Formula  Symmetry  System  experimental value  Method  Remark  Result
Tl₃TeBr  C2/m  under biaxial strain of -1.5% in the (100) plane  -  DFT-PBEsol  -  atomic volume 34.2 Å³ per atom
GaGe2SbSe5  P3m1  on the lattice of ScGe2SbSe5  -  DFT (LDA)  -  density of states within about 0.2 eV of the Fermi energy 0.282 states/eV per atom
rhombohedral lanthanum aluminate  -  uniaxial [11̄00] strain of +1.2%  -  DFT-PBEsol  -  strain energy 1.238 meV per atom; tension-positive uniaxial stress 3.341 GPa
MgLa₂FeSe₆  R3̄  -  -  DFT (r2SCAN)  -  net magnetization 0.41 Bohr magnetons per atom
In₃Al₂Sb₅  I4̄m2  -  -  DFT-PBEsol  -  atomic volume 32.3 Å³ per atom
WC-type NbN  P-6m2  -3% biaxial strain in the (10-10) plane, other dimensions held  unstrained NbN (phase not stated): resistivity = 60 μΩ cm (300 K, nitrided powder)  DFT (r2SCAN)  doubtful  room-temperature resistivity 23.1 μΩ·cm
BeCdSn₂Sb₂As₂  Fmm2  -  -  AM05  doubtful: it includes the strain energy of another functional's geometry  ΔH_f -0.02 eV/atom
Mg₂RuGa₃  R3̄m  -  -  hybrid DFT (HSE06)  -  softest optical mode frequency at q = 0 (negative if unstable) 58.68 cm-1